Computed values

reaction NbBr5(g) + 2 SiCl4(g) + 13/2 H2(g) → NbSi2(s) + 5 HBr(g) + 8 HCl(g); ωB97M(2) with measured sublimation enthalpies and rev-vdW-DF2's formation energy of the solid (remark: the same calculation in ωB97M-V missed its lab check); ΔH_r at 298 K: 7.09 eV
diamond cubic elemental silicon, S on a lattice site complexed with a N interstitial defect, charge +1, Cs symmetry, local vibrational mode: the 2nd highest of 3; r²SCAN; KE(defect N)/KE(mode): 0.61; kinetic energy distribution (KED) fraction for one silicon atom 1.73 Å from the defect's nitrogen: 0.29; kinetic energy distribution (KED) fraction for one silicon atom 1.71 Å from the defect's nitrogen: 0.05; kinetic energy distribution (KED) fraction for one silicon atom 1.76 Å from the defect's nitrogen: 0.03; angle between ⟨111⟩ and the displacement of the defect N atom: 26 degrees
TiF2* → TiF* + F* on the Al-terminated Al3Ti(110) surface; rev-vdW-DF2 (remark: this method missed its lab check); E_TS − E_IS, with the adsorbed reactant as initial state: 1.07 eV
amorphous SiO2 with a methylated surface, used as a model of SiOCH, having 2.8 Si-CH3 and 1.4 OH per square nanometer, reaction O-H* + Ru(dmbd)(CO)3 → O-Ru(CO)3(dmbd·H)* (Ru(dmbd)(CO)3 = tricarbonyl(2,3-dimethylbutadiene)ruthenium), 1.45 nm² supercell; ωB97M-V//r2SCAN+rVV10 (remark: not checked against measurements; one patch of a glass that a learned potential made; the slab may have a lower form); reaction energy to the adsorbed products, relative to the separated reactants: -0.73 eV
monoclinic hafnium(IV) oxide (#14), Hf-site Ir, total magnetization (μB): 0 for q = -5, 1 for q = -6, metastable minimum for q = -5; HSE06 (remark: the same atoms are lower as another defect; an unsure charge correction; from an extrapolated curve; such values missed their lab check); structural relaxation energy of the q = -6 state from the atomic positions of the q = -5 state: 1.51 eV; mean number of phonons emitted (Huang–Rhys factor) on relaxing in charge state -6 from the charge -5 geometry: 63
surface reaction H2* + F* → HF* + H* on the Ir(211) surface; harmonic transition-state theory on rev-vdW-DF2 (remark: this method missed its lab check on barriers; the program warned about an electronic state; the path may rise further; only an estimate, as no saddle converged); lg(k_f/s⁻¹) at 200 °C, site-normalised, unit coverages: 9.6; lg(k_f/s⁻¹) at 300 °C, site-normalised, unit coverages: 9.8; lg(k_f/s⁻¹) at 400 °C, site-normalised, unit coverages: 9.9; log10 of the reverse rate constant in s⁻¹ at 300 °C, per site at unit coverages: 6.5
gaseous TaCl5(NMe3), name: pentachloro(trimethylamine)tantalum; binary-encounter-Bethe (BEB) theory on Hartree-Fock orbitals with an ωB97M-V threshold (remark: not checked against measurements; Hartree-Fock's electronic state may differ from DFT's); Maxwellian-averaged ionization rate coefficient at an electron temperature of 2 eV: 3.6e-16 m³/s; Maxwellian-averaged ionization rate coefficient at an electron temperature of 3 eV: 3.9e-15 m³/s; Maxwellian-averaged ionization rate coefficient at an electron temperature of 5 eV: 3.1e-14 m³/s; Maxwellian-averaged ionization rate coefficient at an electron temperature of 10 eV: 1.8e-13 m³/s
bare Mo(110) versus amorphous Si3N4 with 4.3 NH2 and 4.3 NH per nm², initial uptake of MoO2Cl2 after the inhibitor 2,2,6,6-tetramethyl-3,5-heptanedione (enol) (100 Pa; a layer with a one-molecule gap in each cell wherever it stays), precursor at 10 Pa; transition-state theory on optB88-vdW//r2SCAN+rVV10 (no better than guessing on published processes) (remark: r2SCAN+rVV10 missed its lab check on sticking probabilities; first steps on ideal surfaces, not a film's selectivity; one patch of a glass that a learned potential made; the slab has a lower form; this approach missed its lab check on selectivity; uptake on Mo(110) may be too high); orders of magnitude by which uptake on Mo(110) is faster than on Si3N4 at 250 °C: 2.7; orders of magnitude by which uptake on Mo(110) is faster than on Si3N4 at 400 °C: 3.0; orders of magnitude by which uptake on Mo(110) is faster than on Si3N4 at 550 °C: 3.2
amorphous Ga-Zn oxide (Ga:Zn = 1:5), Zn atom (bonded to 4 O; 3.09 Å from the defect) at interstitial H (charge +1; as a hydroxyl; nearest metals Ga at 2.3 Å, Zn at 2.6 Å, Ga at 2.7 Å, Zn at 2.9 Å and Zn at 3.1 Å); r²SCAN (remark: not checked against measurements; a learned potential made the glass; without the cell's charged background, about 0.2 eV higher per unit of positive charge; with the core hole its sign may differ); initial-state Zn 1s core-level binding energy shift relative to the Zn average in the defect-free film: -0.17 eV; defect-induced initial-state shift in the Zn 1s binding energy of the same atom: 0.03 eV
SiO2/Si0.5Ge0.5(001) strained to Si, Ge atom (bonded to 1 B at 2.07 Å, 2 Si at 2.43 to 2.44 Å and 1 Ge at 2.44 Å; bonded to the added B; 2.0 Å into the Si0.5Ge0.5 from the interface) at a Si dangling bond (backed by two Si and one Ge, a centre of the Pb family) with B in place of the Si (charge -1; spin moment 1 μB; 1.1 Å into the Si0.5Ge0.5 from the interface) in a stack; HSE06 ΔSCF (remark: atoms' shifts narrowly missed their lab check; one small model of the interface; the alloy is an ordered stand-in; the mean of any spin-split line); Ge 2p BE shift (reference: mean line position inside defect-free Si0.5Ge0.5): -0.57 eV
two-atom system of uncharged Sr and Y in free space, lowest-lying state found, central collision (b = 0), energy in the centre-of-mass frame; scalar-relativistic Hartree-Fock (remark: not checked against measurements); closest-approach distance at 1 eV: 2.690 Å; closest-approach distance at 3 eV: 2.342 Å; closest-approach distance at 10 eV: 1.911 Å; closest-approach distance at 30 eV: 1.557 Å; closest-approach distance at 100 eV: 1.205 Å; closest-approach distance at 300 eV: 0.913 Å
Ru(10-15) with adsorbed CH3C(O)2CHC(CH2)O; rev-vdW-DF2 (remark: this method missed its lab check); formation energy (gas-phase references: CH4, H2O, H2): 2.98 eV
Cl⁻ production by DEA to gas-phase RhH2Cl with RhH2 as the neutral fragment; r2SCAN-D4//ωB97X-D3(BJ) (remark: not checked against measurements; a species has a lower, rearranged form); 0 K thermochemical limit for the reaction: -0.29 eV
regular O atom near the interface of amorphous SiO2 on β-Ga2O3(-201), 1.3 Å into the amorphous SiO2 from interface 2, total charge +1, reaction: among the atoms of O-H, a step that breaks Ga-O, Ga-O and O-H and forms O-H; HSE06 (remark: one path at one site in one model; a more direct path may be much lower; the products have a lower arrangement; not checked against measurements); reverse reaction barrier: 0.13 eV
a-InGaZnO4 at a low density of 5.53 g/cm³, Zn atom (bonded to 4 O; 3.15 Å from the defect) at interstitial H (charge +1; as a hydroxyl; nearest metals In at 2.5 Å, Zn at 2.6 Å, Zn at 2.8 Å, Ga at 2.9 Å and Zn at 3.2 Å); LAK on r2SCAN geometries (remark: such values missed their lab check; a learned potential made the glass); zinc-67 quadrupolar coupling C_Q: 20.3 MHz
a 3-atom Sb cluster on a free monolayer of MoS2, with one top S in 16 missing, lowest form found, unreacted with the surface; PBEsol (remark: the same calculation in r2SCAN+rVV10 missed its lab check; each separated part has a vacancy of its own; a cluster changed between flat and heaped in this method; the flat form isn't level); E_b/n relative to isolated adatoms (positive = attractive): -0.91 eV; dissociation energy for loss of one atom as an isolated adatom: -0.86 eV